[GGA-PBEsol] In5GaP6 (P-4m2), -1% uniaxial strain along [001]: calculated smallest direct gap = 0.680 eV
[r2SCAN meta-GGA] Ta4AlC3 (P63/mmc, #194), biaxially strained by -2.4% in the (0001) plane: a-axis length = 3.050 Å, unit-cell edge length c = 24.60 Å, ρ = 13.18 g cm⁻³, mean NN distance = 2.257 Å, min. Ta–1NN distance = 2.147 Å, first-shell Ta bond distance (max.) = 2.218 Å; vs expt.: unstrained Ta4AlC3 (MAX phase, P63/mmc): a = 3.08, c = 23.7 Å; unstrained Ta4AlC3 (α (413 MAX phase), P63/mmc): density = 12.9 g/cm³ (theoretical density from lattice parameters)